Formula	Symmetry	Functional	Result
AlCsTe2	Ama2	r²SCAN	lowest zone-centre optic mode frequency (negative when imaginary) 20.57 cm⁻¹; average ε_∞ 3.929; mean long-wavelength refractive index 1.982
SbSc2Se	P4/mmm	MS-B86bl	V/N 23.3 Å³ per atom